First-principles data

Task: estimate the GGA-PBEsol result for In (indium) [I-43d, cubic] (-3% isotropic strain within the (001) plane) (remark: doubtful).
Answer: ΔE vs. the undeformed cell 5.579 meV/atom

Q: What does HSE06@PBE give for GaB<sub>2</sub>P<sub>3</sub> [Cmc2<sub>1</sub>, orthorhombic]?
A: The calculated energy band gap is 0.9 eV.

Q: What does GGA-PBE give for MnNiAgCd [P4mm] (on the lattice of MnNiAgGa)?
A: The magnetic moment per atom is 0.9 Bohr magnetons per atom.

Task: estimate the PET-MAD-S 1.6 (machine-learned potential) result for anti-CdI2-type Ti2O [P-3m1] (+0.5% biaxial strain in the (0001) plane).
Answer: ΔE vs. the undeformed cell 0.615 meV/atom and avg. in-plane stress (+ = tension) 1.603 GPa